Simulation summary

crystal, symmetry, theory, onset of direct absorption at 1 per μm [eV], calculated onset above band gap [eV], onset of direct absorption at 10 per μm [eV], direct absorption at 589 nm [per μm], efficiency of an ideal solar cell 0.5 μm thick by direct absorption [%]
C2H6P2S6, P2_1/c, r²SCAN+rVV10 shifted to the HSE06 gap, 3.22, 0.23, 3.40, 0.00, 2.6
Br6Ca2Pb, C2/m, r²SCAN+rVV10 shifted to the HSE06 gap, 4.35, 0.06, 4.98, 0.00, 0.0
ScNbO4, Pnc2, r²SCAN shifted to the HSE06 gap, 5.00, 0.08, 5.26, 0.00, 0.0
Li3Mg2BrO6, C2/m, r²SCAN shifted to the HSE06 gap, 3.55, 0.11, 3.77, 0.00, 1.0
CsCuF5Ni, Imma, r²SCAN+U shifted to the HSE06 gap, 4.29, 0.24, 4.81, 0.00, 0.0
CaF6Se, R-3, r²SCAN shifted to the HSE06 gap, 6.02, 0.05, 6.09, 0.00, 0.0
B2BeH8, C2/c, r²SCAN+rVV10 shifted to the HSE06 gap, 7.98, 0.24, 8.11, 0.00, 0.0
GdO3Y, Pnma, r²SCAN shifted to the HSE06 gap, 6.19, 0.03, 6.31, 0.00, 0.0